Calculated properties

Crystal, System, Method, Remark, Result
Si0.5Ge0.5(100)-(2×1):H (one H per dimer atom), "etch step (*Si)GeH3 + H(g) → *Si• + GeH4(g) (H• breaking the last Ge-Si back bond, from the Ge side; once the site has reacted with 2 H2), reactive Ge starting with H, H, H, Si neighbours at 1.53, 1.53, 1.54, 2.40 Å, losing its 2.40 Å bond, 1.22 nm² simulation cell", rev-vdW-DF2//r²SCAN+rVV10, not checked against measurements; may include the relief of strain in an etched pit; one random arrangement of the alloy, energy of reaction for infinitely separated reactants and products -1.48 eV; reaction energy before product desorption (relative to isolated reactants) -1.74 eV; E_des of the gaseous product 0.26 eV
the reaction H2O* → OH* + H* on Si-terminated tetragonal WSi2(112) precovered with 14.5 O per nm², 1.24 nm² cell, r²SCAN+rVV10//rev-vdW-DF2, "not checked against measurements; the surface itself rearranges; the layer rearranges into a higher form than its reference, and a lower one may exist; the layer rearranges into a lower form than its reference; the layer has a lower arrangement that the search missed; may include a further rebuilding of the surface", "surface reaction energy ΔE, each adsorbate in its own cell -1.23 eV"
α-cristobalite SiO2(101) surface with 4.9 single silanol groups/nm², "reaction O-Ta(NMe2)4* → O-TaH(NMe2)3* + MeN=CH2 (β-hydride elimination; following O-H* + Ta(NMe2)5 → O-Ta(NMe2)4* + HNMe2; the grafted Ta is bonded to one O of the surface), lateral cell size 1.63 nm²", r²SCAN+rVV10, not checked against measurements, "energy of the separated products relative to the initial state 2.24 eV; reaction energy to the separated products, at the best site found 2.02 eV; energy of reaction to the adsorbed products, without desorption 1.72 eV; energy required to desorb the gaseous product 0.52 eV"
Al3O3N in the amorphous state, "reaction Al-O + H2 → Al-H + H-O of one molecule with one Al-O bond, single reaction site picked for a low TS: breaking bond 1.9 Å, first shell of attacked Al 5 O, first shell of leaving O 3 Al, angles to the bond at leaving atom 122° and 145°", rev-vdW-DF2 on r²SCAN+rVV10 geometries, the same calculation in r2SCAN+rVV10 missed its lab check on reaction energies; a learned potential made the glass; the search is unsure in glasses with a metal; the molecule falls apart with no barrier, "energy change on reaction, starting from the free gas and the gas-free glass (negative when favoured) 1.32 eV"
"surface reaction H2O* → OH* + H* over η2-CuAl(001) (Al/Cu termination, b < c < a setting)", -, r²SCAN+rVV10//rev-vdW-DF2, not checked against measurements, "surface reaction energy ΔE, each adsorbate in its own cell -0.74 eV"
splitting of CHCCHC* into CCHC* and CH* on the (111) face of iridium with preadsorbed oxygen at 5.8 × 10¹⁴ cm⁻², lateral cell area: 1.03 nm², RPBE//rev-vdW-DF2, not checked against measurements, "surface reaction energy ΔE, each adsorbate in its own cell 0.12 eV"
MgCl2(10-14) surface, "ligand transfer Cl* + Hdmae → dmae* + HCl (dmae = 2-dimethylaminoethoxide), which hands dmae to a top Mg atom (originally bonded to 5 Cl), A = 1.56 nm² per surface cell", r²SCAN+rVV10, not checked against measurements; the product has a lower form, reaction energy at infinite separation of both reactants and products -0.36 eV; energy change on desorption of the gaseous product 0.35 eV
NiCl2* dissociation to NiCl* and Cl* on the Ni/Si-terminated NiSi(111) surface at a preadsorbed N(CH3)2 coverage of 3.5 nm⁻², lateral cell area: 1.16 nm², rev-vdW-DF2, "this method puts whole depositions too far uphill; the layer rearranges into a higher form than its reference, and a lower one may exist; it may split as it lands", "surface reaction energy ΔE, each adsorbate in its own cell -0.80 eV"
hydrogen-passivated germanium (110) surface outside the reaction site, "reaction F* + H* → HF(g) (recombinative desorption) at two bonded surface atoms (Ge-F and Sn-H), lateral cell area of 1.36 nm²", HSE06-D3(BJ)//r²SCAN+rVV10 with a ωB97M-V cluster correction, not checked against measurements, "overall reaction energy, products separated 1.43 eV; pre-desorption reaction energy (to adsorbed products) 1.08 eV; ΔE_des of the gaseous product 0.35 eV"
reaction Co(acac)3* → Co(CH3C(O)CC(CH3)O)(acac)2* + H* on Co/Si-terminated CoSi2(110), acac: acetylacetonate, optB88-vdW//rev-vdW-DF2, this method puts whole depositions too far uphill, "surface reaction energy ΔE, each adsorbate in its own cell -1.01 eV"
reaction Ni(CH2CHCH2)(Cp)* → Ni(cyclo[CCHCHCHCH])(CH2CHCH2)* + H* on Al-terminated Ni2Al3(10-11), -, RPBE//rev-vdW-DF2, "this method puts whole depositions too far uphill; an adsorbate's ring lies on the surface, and has nearly left its metal", "surface reaction energy ΔE, each adsorbate in its own cell -1.93 eV"
non-crystalline SiBCN with 8 atom % H (represented by Si28B24N54C8H10), "reaction B-N + CH3OH → B-OCH3 + H-N of one molecule with one B-N bond, lowest of all such bonds tested", r²SCAN+rVV10, this method missed its lab check on reaction energies; the glass is a bond-switching model; this glass's gap and easiest reactions may be those of defects; the attacked bond doesn't fully break, "energy change on reaction, starting from the free gas and the gas-free glass (negative when favoured) -2.59 eV"
amorphous Hf2Si2O5N2, "reaction Si-O + H2 → Si-H + H-O of one molecule with one Si-O bond, at one 1.59 Å bond picked as typical, with the attacked Si bonded to 2 O and 2 N, and the leaving O to 1 Si and 1 Hf at an angle of 171° to the bond", PBE0-D3(BJ) on r²SCAN+rVV10 geometries, the same calculation in r2SCAN+rVV10 missed its lab check on reaction energies; a learned potential made the glass; the search is unsure in glasses with a metal; the attacked bond doesn't fully break, "energy change on reaction, starting from the free gas and the gas-free glass (negative when favoured) 1.16 eV"
CH* dissociation to C* and H* on the Al/Ru termination of RuAl(110), -, r²SCAN+rVV10//rev-vdW-DF2, not checked against measurements; the slab's lower magnetic state isn't used, "surface reaction energy ΔE, each adsorbate in its own cell -0.11 eV"
cleavage of Al(CH3)F2* into Al(CH3)F* + F* on a D0₂₃ ZrAl3(110) slab terminated by Al, -, optB88-vdW//rev-vdW-DF2, this method puts whole depositions too far uphill, "surface reaction energy ΔE, each adsorbate in its own cell 0.27 eV"
Si52N56H16 model of Si-rich a-SiN:H with 13% hydrogen content, "reaction Si-N + HCl → Si-Cl + H-N of one molecule with one Si-N bond, at one 1.73 Å bond picked as typical, with the attacked Si bonded to 1 H, 2 N and 1 Si, and the leaving N to 3 Si at angles of 108° and 127° to the bond", r²SCAN+rVV10, this method missed its lab check on reaction energies; the glass is a bond-switching model; the attacked bond doesn't fully break, "energy change on reaction, starting from the free gas and the gas-free glass (negative when favoured) 0.92 eV"
the reaction CCCO* → C2* + CO* on Rh(100), -, RPBE//rev-vdW-DF2, not checked against measurements, "surface reaction energy ΔE, each adsorbate in its own cell -0.35 eV"
the reaction HCOOH* → HCO* + OH* on Mo(321) precovered with 10.8 F per nm², 1.11 nm² cell, rev-vdW-DF2, "not checked against measurements; the layer rearranges into a higher form than its reference, and a lower one may exist", "surface reaction energy ΔE, each adsorbate in its own cell -0.99 eV"
reaction MeCpH* → (MeCp)* + H* on Si-terminated HfSi(210) (axes b < c < a), MeCpH: 1-methylcyclopentadiene, r²SCAN+rVV10//rev-vdW-DF2, not checked against measurements, "surface reaction energy ΔE, each adsorbate in its own cell -0.60 eV"
CH2N* → CH2* + N* on Pt(111), -, rev-vdW-DF2, not checked against measurements, "surface reaction energy ΔE, each adsorbate in its own cell 0.29 eV"
the reaction CH3CH(CH2)NC(CH3)NC(CH3)CH3* → CH3C(CH3)NC(CH3)NCH(CH2)CH2* + H* on Al-terminated NiAl(100), -, r²SCAN+rVV10//rev-vdW-DF2, not checked against measurements, "surface reaction energy ΔE, each adsorbate in its own cell -0.61 eV"
reaction Ti(cyclo[CCHCHCHCH])(Cp)* → Ti(Cp)* + cyclo[CCHCHCHCH]* on Si/Ti-terminated Ti5Si3(0001), -, RPBE//rev-vdW-DF2, "this method puts whole depositions too far uphill; the program warned about an electronic state; an adsorbate's ring lies on the surface, and has nearly left its metal", "surface reaction energy ΔE, each adsorbate in its own cell -0.12 eV"
the reaction Hf(CH2)(CH3)Cp2* → Hf(CH3)Cp2* + CH2* on Hf/N-terminated HfN(100), -, optB88-vdW//rev-vdW-DF2, this method puts whole depositions too far uphill, "surface reaction energy ΔE, each adsorbate in its own cell 0.37 eV"
CHCHCHCHCCH* → CHCCHCHCHC* + H* on N/Ti-terminated TiN(100), -, RPBE//rev-vdW-DF2, not checked against measurements, "surface reaction energy ΔE, each adsorbate in its own cell 0.92 eV"
Ru(0001) whose terrace holds 1.0 I atoms per nm², "etch step *RuI + *I → RuI2(g) (the Ru is an adatom, and takes I from the terrace), A = 1.01 nm² per surface cell", RPBE//r²SCAN+rVV10, not checked against measurements; its electronic state is in doubt; the initial surface has a lower form; the open-shell product is less sure, energy of reaction with the products at infinite separation 4.15 eV
reaction Zr(CH3O)(MeCp)2(CH3)* → Zr(CH3O)(MeCp)(CH3)* + (MeCp)* on Si-terminated ZrSi2(021) (axes c < a < b), -, RPBE//rev-vdW-DF2, this method puts whole depositions too far uphill, "surface reaction energy ΔE, each adsorbate in its own cell 0.18 eV"
reaction AlH(N(CH3)3)* → AlH* + N(CH3)3* on Al/Cu-terminated θ-CuAl2(101), -, RPBE//rev-vdW-DF2, this method puts whole depositions too far uphill, "surface reaction energy ΔE, each adsorbate in its own cell 0.27 eV"
porous OSG low-k dielectric (SiCOH) with Si:CH3 = 3:2 (represented by Si27C18O45H54), "reaction Si-CH3 + CH3OH → Si-OCH3 + CH4 of one molecule with one Si-CH3 bond, attack on Si bonded to 3 O and 1 C, cleaving one 1.84 Å bond to C that carries 3 H and 1 Si, at 111°, 111° and 112° to that bond, site chosen for low TS energy", PBE0-D3(BJ) on r²SCAN+rVV10 geometries, the same calculation in r2SCAN+rVV10 missed its lab check on reaction energies; the glass is a bond-switching model, "energy of reaction (referenced to the free gas and pristine glass, with the byproduct desorbed to the gas phase, negative when favorable) -1.18 eV"
"hydroxylated bixbyite In2O3(111), with 3.4 bridging OH per nm²", "reaction O-H* + O-InMe2* → (O)2InMe* + CH4 (later ligand exchange; following O-H* + InMe3 → O-InMe2* + CH4; the grafted In is bonded to one O and one OH of the surface), 1.78 nm² cell", r²SCAN+rVV10, not checked against measurements, reaction energy to the separated products at the best site found 0.34 eV
Ge(111) covered by 1 ML Br (one per top Ge atom), "etch step (*Ge)2GeBr2 + HCl(g) → (*Ge)GeBr2Cl + *GeH (HCl breaking the Ge-Ge back bond; once the site has reacted with 1 Br2), A = 1.25 nm² per surface cell", r²SCAN+rVV10, not checked against measurements; an adsorbed atom starts beneath the surface; includes the strain of a crowded layer; other bonds change too; the path was followed in a higher electronic state, energy of the product relative to the separated reactants -1.70 eV
reaction Sc(N(CH3)2)3* + H* → Sc(N(CH3)2)2* + HN(CH3)2* on Sc/Si-terminated ScSi(010) (axes c < a < b), -, r²SCAN+rVV10//rev-vdW-DF2, this method puts whole depositions too far uphill, "surface reaction energy ΔE, each adsorbate in its own cell 1.17 eV"
organosilicate glass (SiCOH) with 25% of its bridges as Si-CH2-Si (Si32C16O48H32 model), "reaction Si-C + HBr → Si-Br + H-C of one molecule with one Si-C bond, lowest of all such bonds tested", PBE0-D3(BJ) on r²SCAN+rVV10 geometries, the same calculation in r2SCAN+rVV10 missed its lab check on reaction energies; the glass is a bond-switching model, "energy change on reaction, starting from the free gas and the gas-free glass (negative when favoured) -1.20 eV"